Calculated properties

Q: What does PBEsol on r²SCAN+rVV10 geometries give for Gd substituting for Ga at the 180° domain wall on (213̄0) in wurtzite GaN (IDB* domain wall, kink-to-kink distance 2½ cells, step carried by the kinks already present, charge state q = 0, planar defect density of 1 per 87 Å² of wall) (remark: not checked against measurements)?
A: The barrier for the wall to step through the defect (easier direction) is 0.804 eV, the barrier for the wall to step through the defect (harder direction) is 0.820 eV, the highest overall climb for the wall to pass the defect (easier direction) is 1.230 eV, the highest overall climb for the wall to pass the defect (harder direction) is 1.316 eV and the barrier for the same area of wall without the defect is 1.095 eV.